Simulation summary

| Compound | System | Theory | Distance from the Ag atom to its nearest neighbour, P (charge 0) [Å] | Displacement of the Ag atom from the lattice site (charge 0) [Å] | Distance from the Ag atom to its nearest neighbour, P (charge -1) [Å] | Displacement of the Ag atom from the lattice site (charge -1) [Å] | Distance from the Ag atom to its nearest neighbour, P (charge -2) [Å] | Displacement of the Ag atom from the lattice site (charge -2) [Å] |
|---|---|---|---|---|---|---|---|---|
| ZB indium phosphide | Ag replacing In (AgIn) | DD-RSH-CAM | 2.48 | 0.02 | 2.47 | 0.02 | 2.46 | 0.00 |